Formula, Symmetry, Case, Theory, Remark, Result
diamond (C), -, "Sn_C–Be_C, lowest-energy structure taken separately for each charge", r2SCAN, -, lowest principal value of the elastic dipole (positive if it expands the crystal) (charge 0) 23.1 eV; middle principal value of the elastic dipole (positive if it expands the crystal) (charge 0) 56.7 eV; highest principal value of the elastic dipole (positive if it expands the crystal) (charge 0) 56.7 eV
rhombohedral LaAlO3, R-3c, "interstitial Sb, in the lowest form on its migration path", HSE06, "rough, as the host's stress is far from linear; a rival form or path lies close; not checked against measurements", "lowest principal value of the elastic dipole (positive if it expands the crystal) (charge +3, Fermi level at the valence band top) 32.5 eV; middle principal value of the elastic dipole (positive if it expands the crystal) (charge +3, Fermi level at the valence band top) 34.2 eV; highest principal value of the elastic dipole (positive if it expands the crystal) (charge +3, Fermi level at the valence band top) 59.1 eV"
bixbyite Sc2O3, -, "V_Sc–Al_Sc, lowest-energy structure taken separately for each charge", r2SCAN, the supercell may bias an open shell's anisotropy; not checked against measurements, lowest principal value of the elastic dipole (positive if it expands the crystal) (charge 0) -10.8 eV; middle principal value of the elastic dipole (positive if it expands the crystal) (charge 0) -4.4 eV; highest principal value of the elastic dipole (positive if it expands the crystal) (charge 0) -1.6 eV
wurtzite BeO, -, "V_O–Cl_O, in the lowest-lying minimum on its diffusion path", r2SCAN, a rival form or path lies close; not checked against measurements, "lowest principal value of the elastic dipole (positive if it expands the crystal) (charge +1, Fermi level at the valence band top) 10.5 eV; middle principal value of the elastic dipole (positive if it expands the crystal) (charge +1, Fermi level at the valence band top) 11.3 eV; highest principal value of the elastic dipole (positive if it expands the crystal) (charge +1, Fermi level at the valence band top) 16.3 eV"
wurtzite GaN, P63mc, "Ca_Ga–Be_Ga, lowest-energy structure taken separately for each charge", r2SCAN, the pair may not be bound; not checked against measurements, "lowest principal value of the elastic dipole (positive if it expands the crystal) (charge -2, Fermi level at the valence band top) 4.4 eV; middle principal value of the elastic dipole (positive if it expands the crystal) (charge -2, Fermi level at the valence band top) 6.0 eV; highest principal value of the elastic dipole (positive if it expands the crystal) (charge -2, Fermi level at the valence band top) 6.1 eV"
alpha-Al2O3, -, "In_Al, lowest-energy structure taken separately for each charge", HSE06, the supercell may bias an open shell's anisotropy; not checked against measurements, "lowest principal value of the elastic dipole (positive if it expands the crystal) (charge +1, Fermi level at the valence band top) 15.0 eV; middle principal value of the elastic dipole (positive if it expands the crystal) (charge +1, Fermi level at the valence band top) 17.5 eV; highest principal value of the elastic dipole (positive if it expands the crystal) (charge +1, Fermi level at the valence band top) 21.5 eV"
β-Ga2O3, C2/m, "Ge on Ga's site next to N on O's site, in its lowest form at each charge", r2SCAN, not checked against measurements, lowest principal value of the elastic dipole (positive if it expands the crystal) (charge 0) -0.1 eV; middle principal value of the elastic dipole (positive if it expands the crystal) (charge 0) 0.3 eV; highest principal value of the elastic dipole (positive if it expands the crystal) (charge 0) 2.6 eV
4H-SiC, P63mc, "Ga on Si's site next to P on C's site, in its lowest form at each charge", r2SCAN, not checked against measurements, lowest principal value of the elastic dipole (positive if it expands the crystal) (charge 0) 20.3 eV; middle principal value of the elastic dipole (positive if it expands the crystal) (charge 0) 22.8 eV; highest principal value of the elastic dipole (positive if it expands the crystal) (charge 0) 22.9 eV
cubic BN, -, "Mg_B, lowest-energy structure taken separately for each charge", DD-r2SCAN, not checked against measurements, lowest principal value of the elastic dipole (positive if it expands the crystal) (charge 0) 22.0 eV; middle principal value of the elastic dipole (positive if it expands the crystal) (charge 0) 27.1 eV; highest principal value of the elastic dipole (positive if it expands the crystal) (charge 0) 27.1 eV
diamond cubic Si, -, "Zn_Si–Se_Si, lowest-energy structure taken separately for each charge", HSE06, -, lowest principal value of the elastic dipole (positive if it expands the crystal) (charge 0) 3.4 eV; middle principal value of the elastic dipole (positive if it expands the crystal) (charge 0) 4.3 eV; highest principal value of the elastic dipole (positive if it expands the crystal) (charge 0) 4.3 eV
wurtzite AlN, -, "Zn_Al–Zn_Al, lowest-energy structure taken separately for each charge", HSE06, not checked against measurements, "lowest principal value of the elastic dipole (positive if it expands the crystal) (charge -1, Fermi level at the valence band top) 1.9 eV; middle principal value of the elastic dipole (positive if it expands the crystal) (charge -1, Fermi level at the valence band top) 15.3 eV; highest principal value of the elastic dipole (positive if it expands the crystal) (charge -1, Fermi level at the valence band top) 15.5 eV"
zinc-blende GaAs, F-43m, "Cu on Ga's site next to interstitial Li, in its lowest form at each charge", HSE06, -, "lowest principal value of the elastic dipole (positive if it expands the crystal) (charge -1, Fermi level at the valence band top) 0.6 eV; middle principal value of the elastic dipole (positive if it expands the crystal) (charge -1, Fermi level at the valence band top) 0.6 eV; highest principal value of the elastic dipole (positive if it expands the crystal) (charge -1, Fermi level at the valence band top) 0.9 eV"
baddeleyite-type HfO2, -, "S_O–La_Hf, lowest-energy structure taken separately for each charge", r2SCAN, not checked against measurements, "lowest principal value of the elastic dipole (positive if it expands the crystal) (charge -1, Fermi level at the valence band top) 10.4 eV; middle principal value of the elastic dipole (positive if it expands the crystal) (charge -1, Fermi level at the valence band top) 29.2 eV; highest principal value of the elastic dipole (positive if it expands the crystal) (charge -1, Fermi level at the valence band top) 40.6 eV"
rutile GeO2, -, "Ga_Ge–Ga_Ge, lowest-energy structure taken separately for each charge", HSE06, the supercell may bias an open shell's anisotropy; not checked against measurements, lowest principal value of the elastic dipole (positive if it expands the crystal) (charge 0) 1.5 eV; middle principal value of the elastic dipole (positive if it expands the crystal) (charge 0) 15.5 eV; highest principal value of the elastic dipole (positive if it expands the crystal) (charge 0) 20.2 eV
cubic BAs, F-43m, "interstitial Pt, in the lowest form on its migration path", HSE06, not checked against measurements, lowest principal value of the elastic dipole (positive if it expands the crystal) (charge 0) 15.1 eV; middle principal value of the elastic dipole (positive if it expands the crystal) (charge 0) 21.0 eV; highest principal value of the elastic dipole (positive if it expands the crystal) (charge 0) 28.9 eV
m-ZrO2, -, "Si_Zr–Ge_Zr, lowest-energy structure taken separately for each charge", DD-r2SCAN, not checked against measurements, "lowest principal value of the elastic dipole (positive if it expands the crystal) (charge -2, Fermi level at the valence band top) 6.5 eV; middle principal value of the elastic dipole (positive if it expands the crystal) (charge -2, Fermi level at the valence band top) 19.9 eV; highest principal value of the elastic dipole (positive if it expands the crystal) (charge -2, Fermi level at the valence band top) 24.9 eV"
hexagonal La2O3, P-3m1, "Si_La–Al_La, lowest-energy structure taken separately for each charge", r2SCAN, depends on the cell's size; not checked against measurements, "lowest principal value of the elastic dipole (positive if it expands the crystal) (charge -1, Fermi level at the valence band top) -8.1 eV; middle principal value of the elastic dipole (positive if it expands the crystal) (charge -1, Fermi level at the valence band top) -1.0 eV; highest principal value of the elastic dipole (positive if it expands the crystal) (charge -1, Fermi level at the valence band top) 5.2 eV"
bixbyite In2O3, -, "Zr_In–N_O, lowest-energy structure taken separately for each charge", DD-r2SCAN, not checked against measurements, lowest principal value of the elastic dipole (positive if it expands the crystal) (charge 0) 1.1 eV; middle principal value of the elastic dipole (positive if it expands the crystal) (charge 0) 1.3 eV; highest principal value of the elastic dipole (positive if it expands the crystal) (charge 0) 2.6 eV
low quartz (SiO2), -, "C_O–As_Si, lowest-energy structure taken separately for each charge", HSE06, the supercell may bias an open shell's anisotropy; not checked against measurements, lowest principal value of the elastic dipole (positive if it expands the crystal) (charge 0) -6.2 eV; middle principal value of the elastic dipole (positive if it expands the crystal) (charge 0) 5.8 eV; highest principal value of the elastic dipole (positive if it expands the crystal) (charge 0) 14.1 eV
zinc-blende GaSb, F-43m, "V_Sb, lowest-energy structure taken separately for each charge", HSE06, not checked against measurements, "lowest principal value of the elastic dipole (positive if it expands the crystal) (charge +1, Fermi level at the valence band top) -11.1 eV; middle principal value of the elastic dipole (positive if it expands the crystal) (charge +1, Fermi level at the valence band top) -0.2 eV; highest principal value of the elastic dipole (positive if it expands the crystal) (charge +1, Fermi level at the valence band top) 0.9 eV"
zinc-blende GaP, -, "H_i–Cd_Ga, lowest-energy structure taken separately for each charge", DD-r2SCAN, not checked against measurements, lowest principal value of the elastic dipole (positive if it expands the crystal) (charge 0) 9.8 eV; middle principal value of the elastic dipole (positive if it expands the crystal) (charge 0) 9.8 eV; highest principal value of the elastic dipole (positive if it expands the crystal) (charge 0) 10.4 eV
β-Si3N4, -, "Ti_Si–C_Si, lowest-energy structure taken separately for each charge", r2SCAN, the supercell may bias an open shell's anisotropy; not checked against measurements, "lowest principal value of the elastic dipole (positive if it expands the crystal) (charge -1, Fermi level at the valence band top) -3.0 eV; middle principal value of the elastic dipole (positive if it expands the crystal) (charge -1, Fermi level at the valence band top) -1.6 eV; highest principal value of the elastic dipole (positive if it expands the crystal) (charge -1, Fermi level at the valence band top) 16.7 eV"
zinc-blende InP, F-43m, "Sn on In's site next to interstitial H, in its lowest form at each charge", HSE06, the pair may not be bound, "lowest principal value of the elastic dipole (positive if it expands the crystal) (charge +2, Fermi level at the valence band top) 6.1 eV; middle principal value of the elastic dipole (positive if it expands the crystal) (charge +2, Fermi level at the valence band top) 6.3 eV; highest principal value of the elastic dipole (positive if it expands the crystal) (charge +2, Fermi level at the valence band top) 9.7 eV"
hafnon (HfSiO4), -, "H_i–N_O, lowest-energy structure taken separately for each charge", DD-r2SCAN, not checked against measurements, "lowest principal value of the elastic dipole (positive if it expands the crystal) (charge +2, Fermi level at the valence band top) 1.1 eV; middle principal value of the elastic dipole (positive if it expands the crystal) (charge +2, Fermi level at the valence band top) 7.6 eV; highest principal value of the elastic dipole (positive if it expands the crystal) (charge +2, Fermi level at the valence band top) 12.6 eV"